First-principles data

| compound | symmetry | system | theory | result |
|---|---|---|---|---|
| CuPb2As3 | Cc | (010) in-plane biaxial strain of +3%, no out-of-plane cell relaxation | PET-MAD-S 1.6 (machine-learned potential) | min. optical phonon freq. at Γ (imag. as negative) 39.24 cm^-1 |
| SrZrO3 (strontium zirconate) | Pnma | under +4.5% shear between [010] and [100] | PBEsol | min. optical phonon freq. at Γ (imag. as negative) 90.20 cm^-1; mean clamped-ion dielectric constant 4.674; directionally averaged long-wavelength refractive index 2.162 |
| Si5C3Ge2 | I-4m2 | - | HISS | min. optical phonon freq. at Γ (imag. as negative) 88.62 cm^-1 |
| ZrPd2Au | I4/mmm | at 5 GPa | HSE06 | min. optical phonon freq. at Γ (imag. as negative) 128.7 cm^-1 |
| CdSrMgMoO6 | F-43m | - | r2SCAN | min. optical phonon freq. at Γ (imag. as negative) -263.9 cm^-1; birefringence Δn (ne − no) 0.000 |
| Mg4LaAl3 | P4/mmm | - | PET-MAD-S 1.6 (machine-learned potential) | min. optical phonon freq. at Γ (imag. as negative) 87.46 cm^-1 |
| ordered Mg0.5Zn0.5S0.75Te0.25 | R3m | (0001) biaxial strain, ε = +1.5% | HSE06 | min. optical phonon freq. at Γ (imag. as negative) 36.78 cm^-1 |
| ordered GeS0.5Se1.5 | Cm | (001) biaxial strain, ε = -3.6% | rVV10 | min. optical phonon freq. at Γ (imag. as negative) 62.47 cm^-1 |
| ordered Sc0.5Al0.5N | Pmmn | - | PBEsol | min. optical phonon freq. at Γ (imag. as negative) 178.4 cm^-1; lattice thermal conductivity at 300 K, averaged over x, y and z 14.36 W/m-K; average κL at 300 K (isotopically pure) 14.36 W/m-K |
| Al4N3P | Pm | (001) in-plane biaxial strain of +3%, no out-of-plane cell relaxation | PET-OMAD-S (machine-learned potential) | min. optical phonon freq. at Γ (imag. as negative) 165.8 cm^-1 |
| MgYNi4 | F-43m | - | HSE06 | min. optical phonon freq. at Γ (imag. as negative) 139.8 cm^-1 |
| HfTi2V6Mn3 | Immm | (001) biaxial strain, ε = -1.2% | PET-OMat-S (machine-learned potential) | min. optical phonon freq. at Γ (imag. as negative) 124.8 cm^-1 |
| PtIrNi2Al4 | Pmm2 | - | PBEsol | min. optical phonon freq. at Γ (imag. as negative) 34.62 cm^-1; dimensionless electron–phonon coupling λel-ph 0.304; electronic mean free path at T = 300 K 15.26 nm |
| Rb2LiBi | Cmcm | (001) biaxial strain, ε = -1% | HSE06 | min. optical phonon freq. at Γ (imag. as negative) 38.40 cm^-1 |
| PdNi2Ga | P4/mmm | - | PET-OMat-S (machine-learned potential) | min. optical phonon freq. at Γ (imag. as negative) 112.4 cm^-1 |
| CdSc3Ag2 | P4/mmm | - | PBEsol | min. optical phonon freq. at Γ (imag. as negative) 76.71 cm^-1 |